Calculated properties

Q: What does r2SCAN+rVV10 give for Si(100)-(2×1), with one H on each dimer atom, after replacing 5.1 H per nm² by Br (1.18 nm² cell)?
A: The pre-modification mean Bader charge of surface Si that becomes bonded to 1 added Br is 0.68 e, the q_Si from Bader analysis, averaged over surface Si with 1 bonded added Br, after modification is 0.61 e, the starting mean length of the surviving Si–Si back bonds at surface Si to which 1 added Br will be bonded is 2.373 Å and the mean Si–Si back-bond length after modification, intact back bonds of surface Si bonded to 1 added Br is 2.376 Å.

Q: What does a collision-limit estimate on r2SCAN-D4//PBE0-D3(BJ) give for the gas-phase reaction Sr(OtBu)2 → Sr(OtBu) + OtBu (remark: not checked against measurements)?
A: The log10 of an upper bound on the high-pressure rate constant in s⁻¹ at 200 °C is -22.8, the log10 of an upper bound on the high-pressure rate constant in s⁻¹ at 300 °C is -15.6 and the log10 of an upper bound on the high-pressure rate constant in s⁻¹ at 400 °C is -10.6.

Q: What does r2SCAN with a full core hole give for an O atom (neighbours Zn at 1.91 Å (which has 4 O), In at 2.09 Å (5 O), In at 2.18 Å (6 O), In at 2.27 Å (6 O)) in InGaZnO$_4$ in the amorphous phase (pristine structure from quench run 4, 1 eV line broadening, absolute energy scale set by the measured peak of ZnO) (remark: such values missed their lab check; a learned potential made the glass)?
A: The oxygen K-edge XAS onset (0.25 Mb cross-section threshold) is 532.13 eV, the centre of gravity of the oxygen K-edge X-ray absorption spectrum over 528–548 eV is 538.47 eV, the photon energy of the 1st of 3 absorption maxima at the oxygen K edge is 534.1 eV, the photon energy of O K-edge absorption peak 2 of 3 is 537.2 eV and the energy of the 3rd of 3 absorption maxima at the oxygen K edge is 539.7 eV.

Q: What does CCSD(T)//ωB97X-D3(BJ) give for gaseous GaH3(C2H4) (name: (ethylene)trihydridogallium) (remark: not checked against measurements)?
A: The vertical ionization energy is 10.54 eV, the IP_ad (cation rearranges during geometry optimization) is 8.08 eV, the adiabatic electron affinity is 0.49 eV and the vertical photodetachment energy of the anion is 1.79 eV.

Q: What does optB88-vdW//r2SCAN+rVV10 give for the reaction O-H* + Ru(cymene)(chd) → O-Ru(chd)(cymene·H)* (Ru(cymene)(chd) = (1,3-cyclohexadiene)(p-cymene)ruthenium) at a full inhibitor layer of (dimethylamino)trimethylsilane (bound by SiMe3(NMe2) + H* → SiC3H9* + C2H7N; 0.7 per nm²) on methyl-terminated amorphous SiO$_2$ with residual OH (2.8 Si-CH$_3$ and 1.4 OH per nm²), a model of SiOCH (surface cell area 1.45 nm²) (remark: not checked against measurements; one patch of a glass that a learned potential made; the slab may have a lower form)?
A: The reaction energy with the products still adsorbed, referenced to the separated reactants is 0.11 eV.

Q: What does DFT-PBEsol give for Al-doped wurtzite Zn$_{0.67}$Mg$_{0.33}$O with Al on 8.33% of cation sites and charge-compensating vacancies on 4.17% of cation sites (zero stress, one Zn$_{26}$Mg$_{16}$Al$_4$O$_{48}$ special quasirandom structure (SQS)) (remark: not checked against measurements)?
A: The lattice parameter a is 3.236 Å and the cell parameter c is 5.106 Å.

Task: estimate the scalar-relativistic LDA result for an isolated pair of neutral K and Re atoms (lowest electronic state found, head-on collision, by centre-of-mass energy) (remark: not checked against measurements; lacks spin-orbit coupling, which matters here).
Answer: minimum internuclear distance at a collision energy of 1 eV 2.082 Å, minimum internuclear distance at a collision energy of 3 eV 1.842 Å, minimum internuclear distance at a collision energy of 10 eV 1.589 Å, minimum internuclear distance at a collision energy of 30 eV 1.350 Å and minimum internuclear distance at a collision energy of 100 eV 1.071 Å

Q: What does r2SCAN on r2SCAN+rVV10 geometries give for the reaction Si-O + HCl → Si-Cl + H-O of one molecule with one Si-O bond in organosilicate glass (SiCOH) with one methyl group to three Si (modelled as Si30C10O55H30) (at one 1.62 Å bond picked as typical, with the attacked Si bonded to 4 O, and the leaving O to 2 Si at an angle of 132° to the bond) (remark: the same calculation in r2SCAN+rVV10 missed its lab check on reaction energies; the glass is a bond-switching model)?
A: The E(product) − E(empty glass) − E(free molecule) is 0.85 eV.

Q: What does DD-r2SCAN give for a defect pair of Si substituting for Zr and a H interstitial in monoclinic ZrO$_2$ (charge-state-specific ground-state geometry) (remark: not checked against measurements)?
A: The relaxation volume (charge state -1, electron reservoir at the VBM) is 10.7 Å³, the relaxation volume for q = -1, E$_F$ at the CBM is 10.4 Å³, the dE_f/dε_∥ ((001) biaxial strain, tension positive, charge state -1, E$_F$ = E$_{VBM}$) is -93 meV/% and the first derivative of the defect formation energy with respect to tensile strain, [100] uniaxial stress, q = -1, Fermi level pinned at the top of the valence band is -114 meV/%.

Q: What does hybrid DFT (HSE06) give for interstitial carbon close to the interface of SiO$_2$ with the (1$\bar{1}$00) face of 4H-SiC (3.9 Å into the 4H-SiC from interface 1, bonded to 1 C + 2 Si at charge +2, bonded to 1 C + 3 Si at charge -2) (remark: one site in one model)?
A: The spin-only total magnetic moment of the supercell, charge state -1 is 1 Bohr magnetons, the minimum bond length at the C atom (C–C bond), charge state -1 is 1.443 Å, the partial charge of the carbon atom from intrinsic atomic orbitals, charge state -1 is -0.83 e and the largest local magnetic moment by Hirshfeld analysis, on C, charge state -1 is 0.47 Bohr magnetons.

Task: estimate the PBEsol (partly with r2SCAN force constants) + T-matrix result for Ca substituting for Si in 4H-SiC (P6$_3$mc) (4H, Si(k) site, q = -2) (remark: not checked against measurements; the defect's scattering is probably a little low; a weak resonance can come from the cell's size; from a small supercell, whose images affect the defect strongly).
Answer: resonance frequency for phonon scattering 4.6 THz

Q: What does HSE06 ΔSCF on r2SCAN geometries give for a defect pair of Al substituting for Ga and a vacant Ga site in monoclinic Ga$_2$O$_3$ (charge -3, on the Ga site with 4 O at 1.84 to 1.87 Å, atom: O with 1 Al at 1.87 Å and 2 Ga at 1.91 Å, 1.8 Å from the defect) (remark: such values missed their lab check)?
A: The O 1s binding energy shift with respect to the corresponding site in the pristine bulk is -1.90 eV and the O 1s XPS chemical shift vs. the mean of all oxygen sites in the defect-free crystal is -2.13 eV.